Simulation summary

1. Cd5Se2Te3 in R3m: r2SCAN V/N 32.6 Å3/atom
2. AgInO4Zn2 in I-42m, No. 121, under uniaxial strain of -3% in the [110] direction: BEEF-vdW V/N 14.5 Å3/atom
3. Al2NP in Pmn21, No. 31, 6 GPa: LDA V/N 13.6 Å3/atom
4. CHf6NO in P312, No. 149: PET-OMAD-S (machine-learned potential) V/N 15.2 Å3/atom
5. CrNbO6Sr2 in C2/m, No. 12, under uniaxial strain of +3% in the [010] direction: PET-OMat-S+D3(BJ) (machine-learned potential) (remark: not the ground state) V/N 12.7 Å3/atom
6. Al7CuLa2 in P4mm, No. 99: LDA V/N 19.5 Å3/atom
7. AlCuRu in P-3m1, No. 164: PBEsol V/N 12.7 Å3/atom
8. CTi2V in P63/mmc, No. 194: r2SCAN V/N 13.3 Å3/atom
9. Mg2O3S3ScW in P1, No. 1: PBEsol V/N 15.6 Å3/atom
10. F4KLa in P4/mmm, No. 123: TM V/N 16.9 Å3/atom
11. Mg3Cu2Tl in P4/mmm: PET-OMAD-S (machine-learned potential) V/N 17.9 Å3/atom
12. Cu3Pd4 in R3, No. 146: SevenNet-0 (machine-learned potential) V/N 14.0 Å3/atom
13. ordered HgSe0.75Te0.25 in Amm2, No. 38: LDA V/N 29.5 Å3/atom
14. LiSr2AgO4 in P4/mmm, +1.5% uniaxial strain along [001]: HSEsol V/N 13.5 Å3/atom
15. AgGe2InO6 in R3, No. 146: PBEsol V/N 10.6 Å3/atom
16. CdNi4Yb in F-43m, No. 216, -3% (111) biaxial strain: OFR2 V/N 12.9 Å3/atom